Crystal; Case; Theory; r_C–H (bond cleaved in the reaction) [Å]; Mayer bond order for the carbon–hydrogen bond that undergoes cleavage in the reaction; N–H separation for the bond created by the reaction [Å]; Mayer bond order of the N–H bond formed in the reaction
product adduct of the vapor-phase abstraction step Ta(CH3O)5 + NH2 → Ta(CH3O)4(HCHO) + NH3; doublet; ωB97X-D3(BJ); 2.36; 0.10; 1.02; 0.93